## ordered Mg0.5Hg0.5S (R-3m), at a pressure of 6 GPa
r²SCAN results
atomic volume: 21.5 Å³/atom

## Sb2Al2N3P (P3m1)
HSE results
atomic volume: 15.3 Å³/atom